Simulation summary

Calculations on the gas-phase addition Mo((CH3)3CN)2Cl2 + HI → Mo((CH3)3CNH)((CH3)3CN)Cl2I with ωB97M-V//ωB97X-D3(BJ) (remark: not checked against measurements) yield a reaction enthalpy at 298 K of -77.5 kJ/mol, a Gibbs energy of reaction at 100 °C and 1 bar of -19.2 kJ/mol, a Gibbs energy of reaction at 200 °C and 1 bar of -3.4 kJ/mol, a Gibbs energy of reaction at 300 °C and 1 bar of 12.3 kJ/mol and a Gibbs energy of reaction at 400 °C and 1 bar of 27.9 kJ/mol.

With CCSD(T)//ωB97X-D3(BJ), we obtain for the exchange reaction WH3Br2(g) + BH3(g) → WH4Br(g) + BH2Br(g) (remark: not checked against measurements; strong spin-orbit coupling is left out) a reaction enthalpy at 298 K of 73.8 kJ/mol.

With r2SCAN-D4//ωB97X-D3(BJ), we obtain for the gas-phase silylation NbH3Cp2 + SiH4 → NbH3(SiH3)Cp + CpH (remark: not checked against measurements) a reaction enthalpy at 298 K of 273.6 kJ/mol.

With PBE0-D3(BJ)//ωB97X-D3(BJ), we obtain for the exchange reaction WH(O)F3(g) + AlH3(g) → WH2(O)F2(g) + AlH2F(g) (remark: not checked against measurements) a reaction enthalpy at 298 K of -69.2 kJ/mol.

Calculations on the exchange reaction InCl3(g) + Ga(CH3)3(g) → In(CH3)Cl2(g) + Ga(CH3)2Cl(g) with ωB97M-V//ωB97X-D3(BJ) (remark: not checked against measurements) yield a reaction enthalpy at 298 K of -49.9 kJ/mol, a Gibbs energy of reaction at 100 °C and 1 bar of -56.0 kJ/mol, a Gibbs energy of reaction at 200 °C and 1 bar of -57.6 kJ/mol, a Gibbs energy of reaction at 300 °C and 1 bar of -59.3 kJ/mol and a Gibbs energy of reaction at 400 °C and 1 bar of -61.0 kJ/mol.

With PBE0-D3(BJ)//ωB97X-D3(BJ), we obtain for the gas-phase ligand exchange HfH3(CH3O) + SiH4 → HfH4 + SiH3OCH3 (remark: not checked against measurements) a reaction enthalpy at 298 K of 142.9 kJ/mol.

With ωB97M-V//ωB97X-D3(BJ), we obtain for the gas-phase ligand exchange Mo(CH2CHCH2)Cp(CO)2 + Al(C2H5)3 → Mo(C2H5)Cp(CO)2 + Al(CH2CHCH2)(C2H5)2 (remark: not checked against measurements) a reaction enthalpy at 298 K of 83.6 kJ/mol, a Gibbs energy of reaction at 100 °C and 1 bar of 81.1 kJ/mol, a Gibbs energy of reaction at 200 °C and 1 bar of 79.6 kJ/mol, a Gibbs energy of reaction at 300 °C and 1 bar of 77.9 kJ/mol and a Gibbs energy of reaction at 400 °C and 1 bar of 76.1 kJ/mol.

Calculations on the exchange reaction MoH2Cl3(g) + SiH4(g) → MoH3Cl2(g) + SiH3Cl(g) with CCSD(T)//ωB97X-D3(BJ) (remark: not checked against measurements) yield a reaction enthalpy at 298 K of 15.8 kJ/mol.

With PBE0-D3(BJ)//ωB97X-D3(BJ), we obtain for the gas-phase reaction Hf(CH3)2Cp2 + SiH(NH2)3 → HfH(CH3)2Cp + Si(NH2)3(cyclo[CHCHCHCHCH]) (second reactant: a molecular model of a hydride on nitride; surface modeled: silicon nitride) (remark: not checked against measurements) a reaction enthalpy at 298 K of 172.4 kJ/mol.

Calculations on the exchange reaction PtHCl(CO)2(g) + AlH3(g) → PtH2(CO)2(g) + AlH2Cl(g) with CCSD(T)//ωB97X-D3(BJ) (remark: not checked against measurements) yield a reaction enthalpy at 298 K of -119.1 kJ/mol.

Calculations on the gas-phase reaction AlHF2 + H2 → AlH2F + HF with ωB97M-V//ωB97X-D3(BJ) yield a reaction enthalpy at 298 K of 173.1 kJ/mol, a Gibbs energy of reaction at 100 °C and 1 bar of 165.9 kJ/mol, a Gibbs energy of reaction at 200 °C and 1 bar of 164.2 kJ/mol, a Gibbs energy of reaction at 300 °C and 1 bar of 162.6 kJ/mol and a Gibbs energy of reaction at 400 °C and 1 bar of 161.1 kJ/mol.

With PW6B95-D3(BJ)//ωB97X-D3(BJ), we obtain for the gas-phase silylation Zn(C2H5)2 + Si2Cl6 → Zn(SiCl3)(C2H5) + SiCl3CH2CH3 (remark: not checked against measurements) a reaction enthalpy at 298 K of -79.3 kJ/mol.

With PBE0-D3(BJ)//ωB97X-D3(BJ), we obtain for the exchange reaction SiH2ICH2CH3(g) + Zn(C2H5)2(g) → SiH2(CH2CH3)2(g) + Zn(C2H5)I(g) (remark: not checked against measurements) a reaction enthalpy at 298 K of -97.3 kJ/mol.

Calculations on the protonolysis channel of the gas-phase RuF5 + (CH3)2NNH2 reaction leading to Ru(CH3N(CH3)NH)F4 + HF with ωB97M-V//ωB97X-D3(BJ) (remark: this method missed its lab check on transition metals' reaction enthalpies; spin-contaminated; a ground state's spin is unsure) yield a reaction enthalpy at 298 K of -203.2 kJ/mol, a Gibbs energy of reaction at 100 °C and 1 bar of -194.3 kJ/mol, a Gibbs energy of reaction at 200 °C and 1 bar of -191.2 kJ/mol, a Gibbs energy of reaction at 300 °C and 1 bar of -188.2 kJ/mol and a Gibbs energy of reaction at 400 °C and 1 bar of -185.2 kJ/mol.

Calculations on the protonolysis channel of the gas-phase ReF6 + HN(CH3)2 reaction leading to Re(N(CH3)2)F5 + HF with ωB97M-V//ωB97X-D3(BJ) (remark: this method missed its lab check on transition metals' reaction enthalpies; strong spin-orbit coupling is left out) yield a reaction enthalpy at 298 K of -77.7 kJ/mol, a Gibbs energy of reaction at 100 °C and 1 bar of -72.3 kJ/mol, a Gibbs energy of reaction at 200 °C and 1 bar of -70.3 kJ/mol, a Gibbs energy of reaction at 300 °C and 1 bar of -68.3 kJ/mol and a Gibbs energy of reaction at 400 °C and 1 bar of -66.4 kJ/mol.

With r2SCAN-D4//ωB97X-D3(BJ), we obtain for the gas-phase silylation Rh(CH2CHCH2)3 + Si2Cl6 → Rh(CH2CHCH2)2(SiCl3) + SiCl3CH2CHCH2 (remark: not checked against measurements) a reaction enthalpy at 298 K of -89.5 kJ/mol.

With PW6B95-D3(BJ)//ωB97X-D3(BJ), we obtain for SiCl(CH3)3 + GeH2 → CH3GeH2SiCl(CH3)CH3 (insertion, gas phase) a reaction enthalpy at 298 K of -144.9 kJ/mol.

Calculations on the exchange reaction ScCl3(g) + In(CH3)3(g) → Sc(CH3)Cl2(g) + In(CH3)2Cl(g) with PW6B95-D3(BJ)//ωB97X-D3(BJ) (remark: not checked against measurements) yield a reaction enthalpy at 298 K of 53.1 kJ/mol.

With r2SCAN-D4//ωB97X-D3(BJ), we obtain for the gas-phase ligand exchange Co(acac)2 + AlH(CH3)2 → CoH(acac) + Al(acac)(CH3)2 (acac: acetylacetonate) (remark: not checked against measurements) a reaction enthalpy at 298 K of -72.7 kJ/mol.

Calculations on the gas-phase protolysis MoO2(acac)2 + CH3OH → MoO2(CH3O)(acac) + Hacac (Hacac: acetylacetone (enol), acac: acetylacetonate) with ωB97M-V//ωB97X-D3(BJ) (remark: this method missed its lab check on transition metals' reaction enthalpies) yield a reaction enthalpy at 298 K of 25.8 kJ/mol, a Gibbs energy of reaction at 100 °C and 1 bar of 13.0 kJ/mol, a Gibbs energy of reaction at 200 °C and 1 bar of 9.3 kJ/mol, a Gibbs energy of reaction at 300 °C and 1 bar of 5.7 kJ/mol and a Gibbs energy of reaction at 400 °C and 1 bar of 2.1 kJ/mol.

With PBE0-D3(BJ)//ωB97X-D3(BJ), we obtain for the gas-phase oxidative addition RhH(PF3)3 + CH4 → RhH2(CH3)(PF3)3 (remark: the same calculation in ωB97M-V missed its lab check on transition metals' reaction enthalpies) a reaction enthalpy at 298 K of 44.2 kJ/mol.

Calculations on the gas-phase protolysis RuCl2(CO)3 + CH3OH → Ru(CH3O)Cl(CO)3 + HCl with r2SCAN-D4//ωB97X-D3(BJ) (remark: the same calculation in ωB97M-V missed its lab check on transition metals' reaction enthalpies) yield a reaction enthalpy at 298 K of 41.3 kJ/mol.

With ωB97M-V//ωB97X-D3(BJ), we obtain for the gas-phase oxidative addition Rh(MeCp) + SiHCl3 → RhH(SiCl3)(MeCp) (remark: this method missed its lab check on transition metals' reaction enthalpies; an atom bridges the metal and another atom in the product) a reaction enthalpy at 298 K of -211.2 kJ/mol, a Gibbs energy of reaction at 100 °C and 1 bar of -140.1 kJ/mol, a Gibbs energy of reaction at 200 °C and 1 bar of -120.2 kJ/mol, a Gibbs energy of reaction at 300 °C and 1 bar of -100.3 kJ/mol and a Gibbs energy of reaction at 400 °C and 1 bar of -80.6 kJ/mol.

With ωB97M-V//ωB97X-D3(BJ), we obtain for the gas-phase protolysis RuOF4 + HCOOH → RuO(HCOO)F3 + HF (remark: this method missed its lab check on transition metals' reaction enthalpies) a reaction enthalpy at 298 K of -16.5 kJ/mol, a Gibbs energy of reaction at 100 °C and 1 bar of -5.3 kJ/mol, a Gibbs energy of reaction at 200 °C and 1 bar of -2.6 kJ/mol, a Gibbs energy of reaction at 300 °C and 1 bar of -0.2 kJ/mol and a Gibbs energy of reaction at 400 °C and 1 bar of 2.1 kJ/mol.

With CCSD(T)//ωB97X-D3(BJ), we obtain for the exchange reaction SiHCl3(g) + In(CH3)3(g) → SiHCl2CH3(g) + In(CH3)2Cl(g) (remark: not checked against measurements) a reaction enthalpy at 298 K of -80.9 kJ/mol.

With ωB97M-V//ωB97X-D3(BJ), we obtain for the exchange reaction AlH(C2H5)(CH3)(g) + Zn(C2H5)2(g) → AlH(C2H5)2(g) + Zn(C2H5)(CH3)(g) (remark: not checked against measurements) a reaction enthalpy at 298 K of -2.9 kJ/mol, a Gibbs energy of reaction at 100 °C and 1 bar of -0.7 kJ/mol, a Gibbs energy of reaction at 200 °C and 1 bar of -0.1 kJ/mol, a Gibbs energy of reaction at 300 °C and 1 bar of 0.4 kJ/mol and a Gibbs energy of reaction at 400 °C and 1 bar of 1.0 kJ/mol.

Calculations on the gas-phase reaction HfH2F2 + H2 → HfH3F + HF with ωB97M-V//ωB97X-D3(BJ) (remark: this method missed its lab check on transition metals' reaction enthalpies) yield a reaction enthalpy at 298 K of 230.4 kJ/mol, a Gibbs energy of reaction at 100 °C and 1 bar of 224.2 kJ/mol, a Gibbs energy of reaction at 200 °C and 1 bar of 222.7 kJ/mol, a Gibbs energy of reaction at 300 °C and 1 bar of 221.3 kJ/mol and a Gibbs energy of reaction at 400 °C and 1 bar of 220.0 kJ/mol.

Calculations on the gas-phase reaction TaH(CH3O)4 + H2 → TaH2(CH3O)3 + CH3OH with PBE0-D3(BJ)//ωB97X-D3(BJ) (remark: the same calculation in ωB97M-V missed its lab check on transition metals' reaction enthalpies) yield a reaction enthalpy at 298 K of 135.2 kJ/mol.

Calculations on the gas-phase ligand exchange WH2F4 + BH3 → WH3F3 + BH2F with r2SCAN-D4//ωB97X-D3(BJ) (remark: not checked against measurements) yield a reaction enthalpy at 298 K of -45.6 kJ/mol.

Calculations on the gas-phase reaction Hf(MeCp)2(CH3)2 + Si(OH)2(OSiH3)2 → Hf(OSi(OH)(OSiH3)2)(MeCp)2(CH3) + CH4 (second reactant: a molecular model of a geminal silanol; surface modeled: silica) with ωB97M-V//ωB97X-D3(BJ) (remark: not checked against measurements) yield a reaction enthalpy at 298 K of -213.9 kJ/mol, a Gibbs energy of reaction at 100 °C and 1 bar of -187.0 kJ/mol, a Gibbs energy of reaction at 200 °C and 1 bar of -178.5 kJ/mol, a Gibbs energy of reaction at 300 °C and 1 bar of -169.7 kJ/mol and a Gibbs energy of reaction at 400 °C and 1 bar of -160.6 kJ/mol.

With ωB97M-V//ωB97X-D3(BJ), we obtain for the gas-phase reaction SiCl(CH3)2(OCH3) + CH3OH → SiCl(CH3)(OCH3)2 + CH4 a reaction enthalpy at 298 K of -114.1 kJ/mol, a Gibbs energy of reaction at 100 °C and 1 bar of -103.7 kJ/mol, a Gibbs energy of reaction at 200 °C and 1 bar of -100.3 kJ/mol, a Gibbs energy of reaction at 300 °C and 1 bar of -96.7 kJ/mol and a Gibbs energy of reaction at 400 °C and 1 bar of -92.9 kJ/mol.

With ωB97M-V//ωB97X-D3(BJ), we obtain for the gas-phase protolysis NiCl2 + HI → NiClI + HCl (remark: this method missed its lab check on transition metals' reaction enthalpies) a reaction enthalpy at 298 K of -15.5 kJ/mol, a Gibbs energy of reaction at 100 °C and 1 bar of -16.7 kJ/mol, a Gibbs energy of reaction at 200 °C and 1 bar of -16.9 kJ/mol, a Gibbs energy of reaction at 300 °C and 1 bar of -17.1 kJ/mol and a Gibbs energy of reaction at 400 °C and 1 bar of -17.3 kJ/mol.